DFT results

| Compound | Space group | System | Theory | Remark | Result |
|---|---|---|---|---|---|
| bare rutile TiO2(110) | - | ordered monolayer of the thiol C18H38S (R-SH → RS* + H*, R = octadecyl, H* on a surface anion), Γ = 2.61 molecules nm⁻², 1/cell | rev-vdW-DF2 | this kind of calculation missed its lab check; sensitive to the slab's thickness | monolayer thickness (top atom of the uncoated surface to top atom of the molecules, excluding H) 11.4 Å |
| step in which adsorbed CH₃OH and adsorbed Cl react to give adsorbed CH₃O and adsorbed HCl on Ni(111) | - | - | harmonic transition-state theory on optB88-vdW//rev-vdW-DF2 | the same calculation in rev-vdW-DF2 missed its lab check on barriers | log10(kf/s⁻¹) at 200 °C, per site at unit coverages 1.5; log10(kf/s⁻¹) at 300 °C, per site at unit coverages 3.5; log10(kf/s⁻¹) at 400 °C, per site at unit coverages 5.0; log10 of the reverse rate constant in s⁻¹ at 300 °C, per site at unit coverages 10.8 |
| gaseous Ti(NH2) | - | name: amidotitanium | ωB97X-D3(BJ) | - | Hirshfeld partial charge on titanium 0.24 e; amido ligand charge (Hirshfeld) -0.24 e; Hirshfeld atomic spin population of titanium 2.95; Hirshfeld spin population of the amido group 0.06 |
| wurtzite AlN containing 33.3 at.% lanthanum relative to total cations | - | (0001) film, biaxial strain ε = -1%, one Al₃₂La₁₆N₄₈ quasirandom cell, no domain walls | DFT (PBEsol) | not checked against measurements | elastic constant C11 196 GPa; elastic constant C12 114 GPa; elastic constant C13 101 GPa; elastic constant C33 233 GPa; elastic constant C44 38 GPa |
| NHN on Mo(111) | - | - | optB88-vdW//rev-vdW-DF2 | the same calculation in rev-vdW-DF2 missed its lab check | formation energy with NH₃(g) and H₂(g) as reference states 0.29 eV |
| MoCl₂(CO)₂(g) dissociating to MoCl₂(CO)(g) and CO(g) | - | - | r2SCAN-D4//ωB97X-D3(BJ) | not checked against measurements; a ground state's spin is unsure | ΔE_diss(0 K) 2.13 eV |
| a shorted capacitor of wurtzite Al0.67Sc0.33N (0001) between Al(111) electrodes | - | 8 cation planes thick, ordered alloy with zigzag chains of the rarer cation, fcc Al strained to fit the film, abrupt single-domain model, with 1/3 O added for each outermost cation at its top interface, at the bottom electrode | PBEsol on r2SCAN+rVV10 geometries | the same calculation in r2SCAN+rVV10 missed its lab check; an electrode reconstructed; includes any change in the interface's bonding | change in the interfacial barrier EC − EF on ferroelectric switching (P away from minus toward the electrode) -0.06 eV |
| isolated He⁰–Be⁰ atom pair | - | state: lowest found, energy reference: free atoms | scalar-relativistic ωB97M-V | not checked against measurements | interaction energy at a separation of 2 Å 0.504 eV; interaction energy at a separation of 2.2 Å 0.312 eV; interaction energy at a separation of 2.4 Å 0.188 eV; interaction energy at a separation of 2.6 Å 0.110 eV; interaction energy at a separation of 2.8 Å 0.062 eV; interaction energy at a separation of 3 Å 0.033 eV |
| Ru | P6₃/mmc, hexagonal | interstitial chlorine (Clᵢ) diffusion, highest-D direction, nearly independent of orientation | r2SCAN + harmonic transition-state theory | not checked against measurements; the small cell strains the interstitial, raising its energy; the small cell strains the saddle, raising its energy; most of the impurity would be trapped at vacancies, so a measured diffusivity would be lower | log10 diffusivity (m²/s, T = 100 °C) -18.3; log10 diffusivity (m²/s, T = 400 °C) -13.0; log10 diffusivity (m²/s, T = 800 °C) -10.6; activation energy for diffusion from the Arrhenius slope at 400 °C 0.87 eV; base-10 logarithm of the Arrhenius prefactor for diffusion in m²/s at 400 °C -6.5 |
| Si dangling bond bonded to two C atoms and one N atom near the interface between nitrided SiO2 and 4H-SiC(11-20) | - | 0.6 Å into the 4H-SiC from interface 2, total charge 0, reaction: Si-H + HF → Si-F + H2 | HSE06 hybrid DFT | one path at one site in one model; not checked against measurements | ETS − EIS 1.39 eV; activation energy of the reverse reaction 2.01 eV; reaction energy, ΔE -0.61 eV |
| the gas-phase reaction CoF3 → CoF2 + F | - | - | CCSD(T)//PBE0-D3(BJ) | a large T1 diagnostic; the program warned about an electronic state | bond dissociation enthalpy at 298 K 314.5 kJ/mol |
| an extra K atom in amorphous Al2SiO5 | - | Fermi level at mid-gap | r2SCAN+rVV10 on r2SCAN geometries | not checked against measurements; a learned potential made the glass | most stable charge state 1 e |
| the gas-phase ion-pair formation e⁻ + CH2F2 → CH2F⁺ + F⁻ + e⁻ | - | - | ωB97M-V//ωB97X-D3(BJ) | not checked against measurements | reaction threshold energy from thermochemistry at 0 K 10.71 eV |
| bare CoSi2(111), ending in a Si-Co-Si trilayer | - | etch step Cl2(g) → 2 Cl (each on 1 Co and 1 Si) (Cl2 breaking its Cl-Cl bond), 1.10 nm² cell | r2SCAN+rVV10 | - | ZPVE correction to the adsorption energy before reaction 0.01 eV; ΔE_ZPE for the reaction, from isolated reactants to product 0.04 eV |
| the first transition state in the aqueous cleavage of the B-O bond of B(OH)2-OSi(OH)3 (a cluster model of borosilicate glass) by HF2⁻ | - | 3 further explicit waters, etchant at 1 mol/L, associative path; at this point: B-F forms and H transfer | B3LYP-D4/C-PCM | - | interatomic distance r(B-O) for the bond to the departing group 1.396 Å; imaginary-mode frequency νi (magnitude) 252 cm⁻¹; interatomic distance r(B-F) for the developing bond 1.982 Å; attack angle relative to the bond to the leaving group 98 ° |
| Heusler AlHfNi₂ | Fm3̄m, cubic | grain-boundary-free, perfectly rough surfaces (p = 0), orientationally averaged | RPBE + a Boltzmann size-effect model | not checked against measurements; its bulk resistivity comes from a calculation that missed its lab check | square-wire resistivity at 295 K and 5 nm linewidth 56.7 μΩ-cm; square-wire resistivity at 295 K and 10 nm linewidth 46.0 μΩ-cm; square-wire resistivity at 295 K and 20 nm linewidth 40.9 μΩ-cm; square-wire resistivity at 295 K and 50 nm linewidth 38.0 μΩ-cm |
| a-InGaZnO₄ | - | reaction Ga-O + H2 → Ga-H + H-O of one molecule with one Ga-O bond, at one 1.86 Å bond picked as typical, with the attacked Ga bonded to 4 O, and the leaving O to 2 Ga, 1 Zn and 1 In at angles of 83°, 98° and 116° to the bond | r2SCAN on r2SCAN+rVV10 geometries | barely checked against measurements; a learned potential made the glass; other bonds change too; probably about 0.2 eV too low, to judge by coupled cluster on molecules; the search is unsure in glasses with a metal; reducing the cations instead may be far more favourable; the attacked bond doesn't fully break | reaction barrier measured from the free molecule and the empty glass 2.22 eV; activation energy relative to the molecule's lowest-energy state next to the bond 1.18 eV |
| P_Mo in Mo₃Si(110) (Si-terminated, site depth 2.4 Å) | - | - | rev-vdW-DF2 | this method missed its lab check on pure metals | ΔE for host + PH₃(g) → host with P in place of one Mo + 3/2 H₂(g) + Mo(s) 0.64 eV; E_segr from a like site at 4.1 Å depth to this site (negative if exothermic) -0.02 eV |
| electrochemical reduction of [SnF(OH)₄(H₂O)]⁻(aq) to [SnF(OH)₂]⁻(aq) + 3 H₂O by 2 e⁻ and 2 H⁺ | - | - | PBE0-D3(BJ)/SMD//B3LYP-D4 with 12 explicit outer waters | the method's mean absolute error on like measurements is 0.19 V | E°_red (vs. SHE) 0.13 V |
| α-AlF₃(011̄2) decorated with a single added AlF₃ unit | - | reaction Al(acac)* + 2 F* → AlF2(acac)(g) at the added Al atom (originally bonded to 5 F), in-plane supercell area: 1.92 nm2 | ωB97M-V//r2SCAN+rVV10 | not checked against measurements; a state may be metastable | desorption energy of the etching product 3.03 eV |
| amorphous indium-zinc oxide (1:5 In:Zn) | - | Zn atom (bonded to 4 O at 1.90 to 2.11 Å), defect-free, melt-quenched sample 1 | r2SCAN with semicore states | such values missed their lab check; a learned potential made the glass | ⁶⁷Zn NQCC (C_Q) -26.0 MHz |
| gaseous TaBr⁺ | - | quartet, cation of: tantalum monobromide | ωB97X-D3(BJ) | - | ZPE 0.020 eV; harmonic vibrational frequency 324 cm⁻¹ |
| gaseous HfCl3(Me-amd) | - | name: trichloro(N,N'-dimethylacetamidinato)hafnium | ωB97X-D3(BJ) | - | smallest ∠(Cl–Hf–N) 88 °; widest angle at hafnium between Hf–Cl and Hf–N bonds 148 °; θ_N-Hf-N 60 ° |
| CH₃OH* → CH₃O* + H* on the Al-terminated θ-CuAl₂(001) surface | - | - | RPBE//rev-vdW-DF2 | not checked against measurements | ΔrE for separately adsorbed species -0.77 eV |
| cristobalite-like GeSe₂ | I4̄2d, tetragonal | zinc replacing germanium (ZnGe), Δμi = 0 for all elements, relative to the elemental phases | r2SCAN+rVV10 with HSE06 band edges | not checked against measurements | defect formation enthalpy with the Fermi energy at midgap 0.33 eV; preferred defect charge q with the electron chemical potential at mid-gap -2 e |
| 3R-stacked bilayer WSe₂ (AbA BcB) | - | biaxial strain ε = -2%, site order: bottom to top, uppercase = anion | r2SCAN+rVV10 | not checked against measurements | interlayer electron transfer (bottom to top) 1.17 ×10¹² cm⁻² |
| gas-phase reaction SiH(NMe2)3 + NH3 → Si(NH2)(NMe2)3 + H2 | - | - | CCSD(T)//PBE0-D3(BJ) | not checked against measurements; the barrier from the reactants' complex may be much higher | HTS − ΣH(separated reactants) at 298 K, one step 173.1 kJ/mol |
| bond-breaking attack by aqueous F⁻, with NH₄⁺ present, on the Si–O bond of the low-k SiOCH model cluster Si(CH₃)₃–OSiH₃ | - | +3 explicit H2O, [preassociated etchant] = 1 M, direct path, no adduct, not the lowest found | r2SCAN-D4/SMD//B3LYP-D4 | this method missed its lab check | Gibbs free energy barrier at 25 °C (largest rise from the reactants or any preceding minimum) 84.4 kJ/mol |
| zinc-blende SiGe | F-43m | interstitial O, an ordered alloy, charge 0, Cs symmetry, local vibrational mode: the highest of 2, mainly a stretch of Si-O | HSE06 at r2SCAN's lattice | - | harmonic vibrational frequency (64-site supercell, single k-point) 1045 cm⁻¹ |
| CO on Co(0001) | - | - | rev-vdW-DF2 | this method missed its lab check | adsorption energy E_ads (negative = bound) -1.79 eV; energy of formation from CH₄(g), H₂O(g) and H₂(g) 0.96 eV |
| Si dangling bond (backed by one Ge, one O and one Si) with As in place of the Si near the interface of HfO2/SiO2 on Si0.75Ge0.25(001) strained to Si | - | 0.6 Å into the Si₀.₇₅Ge₀.₂₅ from interface 1, its upper (001) face against SiO₂ | TASK | one site in one model; the same calculation in HSE06 missed its lab check | E(0/-2) − EV, with EV of Si₀.₇₅Ge₀.₂₅ 0.76 eV |
| bare Si0.5Ge0.5(100), with buckled dimers (p(2×2)) versus amorphous SiO2 with 4.1 OH per nm² | - | initial uptake of Ge2H6 with no inhibitor, precursor at 10 Pa | transition-state theory on r2SCAN+rVV10 (no better than guessing on published processes) | this method missed its lab check on sticking probabilities; first steps on ideal surfaces, not a film's selectivity; one patch of a glass that a learned potential made; the slab has a lower form; this approach missed its lab check on selectivity; uptake on bare SiGe may be too low | log10 of the uptake rate on bare SiGe over that on SiO2 (400 °C) 11.8 |